When the (001) face of Ta3S2 (space group I4/mmm) is calculated with r2SCAN+rVV10, the surface formation energy is 0.29 J m⁻².